LDA gives Cl on the O site in GeOSc [#129] (on 1 of 8 sublattice sites) a density of states within about 0.4 eV of the Fermi energy of 0.217 states/eV per atom. HSE predicts that the (100) surface plane of Cr2NiB2 (chromium nickel boride) [#71] (10.6 Å thin film) (remark: doubtful: it includes the strain energy of another functional's geometry) has a surface formation energy of 4.07 J/m^2. HSE predicts that the (100) AsAuO3 surface [#12] (7.3 Å thin film) has a calculated minimum direct band gap of 1.143 eV. GGA-PBEsol gives the (001) surface plane of CaNbO3 (calcium niobium oxide) [#62] (5.5 Å thin film) a surface formation energy of 1.27 J/m^2. r²SCAN predicts that a neutral missing Pb atom (next to 3 S and 3 Se) in MgPb2S2Se [#156] (supercell of 24 atoms) has a calculated width of the largest electronic gap close to E_F of 1.053 eV and a calculated energy gap between occupied and unoccupied states of 0.107 eV. r²SCAN predicts that CdHg4S3SeTe [#21] has a mean atomic volume of 28.4 Å3/atom. r²SCAN predicts that BaCl2H2O7 [#15] has a formation energy of -0.92 eV atom⁻¹. As measured, BaCl2H2O7 (C2/c) has a formation enthalpy of -1066.5 kJ/mol (298 K). SevenNet-l3i5 (machine-learned potential) gives Ta on the Ca site in cubic CaO3Si perovskite (on 1 of 8 sublattice sites) (remark: doubtful: the cell's symmetry or starting geometry may have kept it from a lower structure) a substitution energy E_sub of 7.45 eV. MACE-MPA-0 (machine-learned potential) gives the (10-10) surface plane of Pd6Cu2Ge (palladium copper germanide) [#189] (18.8 Å thin film) a surface formation energy of 1.35 J/m^2. HSE gives the (10-10) intermetallic Sr2Ni3 surface [#164] (7.0 Å thin film) a calculated electronic band gap of 0.00 eV. HSE gives AcAlS3 (actinium aluminum sulfide) [#12] a calculated width of the largest electronic gap close to E_F of 2.855 eV and a calculated energy gap between occupied and unoccupied states of 2.855 eV. N12 predicts that the (010) surface of PbCd2ZnSe4 [Cm] (10.6 Å film) has an ionization potential (IP) of 4.82 eV.